* Si(110) at 1 ML H coverage (one H on every top-layer Si), (tert-butyl)phosphine adsorbed, lateral cell area: 1.25 nm²: r²SCAN+rVV10 d_min(P_molecule–Si_surface) 3.79 Å